Compound; Symmetry; Case; Functional; Tensile surface stress averaged over directions [N/m]
(100) AlV4S8 surface; F-43m; terminated by 4 S over 2 V; r²SCAN; 1.2
(11-20) MgHg4S5 surface; P3m1; terminated by MgHg4S5 over MgHg4S5; r2SCAN+rVV10; 0.3
(001) Tl4Nb2S11 surface; P-1; terminated by Tl over S; r2SCAN+rVV10; 0.1
(112) tetragonal Al2S3 surface; -; terminated by half a plane of AlS2 over AlS2 and S; r²SCAN; 1.1
W5Si3; I4/mcm; (100) surface, ending in W over Si; r²SCAN; 3.0
ZrNi2; Fd-3m; (100) surface, ending in half a plane of Zr over 2 Ni; r²SCAN; 2.0
HoNi2B2C; I4/mmm; (101) surface, ending in half a plane of Ho over Ni; r²SCAN; 1.0
ZnSnBi2; I-42d; (110) surface, ending in Bi over ZnSn; r2SCAN+rVV10; 0.6
(100) Co2N surface; Pnnm; terminated by half a plane of N over Co; r²SCAN; 1.3
(001) LaRu2Si2 surface; I4/mmm; terminated by half a plane of La over Si; r²SCAN; 0.3
(0001) SrYPd4In2 surface; P-6m2; terminated by half a plane of Sr over Pd; r²SCAN; 0.5
(010) Cr4AlB6 surface; Cmmm; terminated by half a plane of Al over Cr; r²SCAN; 1.4
(100) HfZr2Si2 surface; P4/mbm; terminated by half a plane of Hf over Si; r²SCAN; 1.6
(001) Ba2P7Cl surface; P2_1/m; terminated by P over P and Ba; r2SCAN+rVV10; 0.3
(010) C18H28Cl4N4O10S2Zn surface; P-1; terminated by 2 H (out of 3 H) over H (out of 3 H) and H; r2SCAN+rVV10; 0.1
LiEu2IrO6; P21/c; (001) surface, ending in half a plane of Eu2O2 over 2 O, LiIr, 2 O, Eu2O2 and 2 O; r²SCAN; 0.9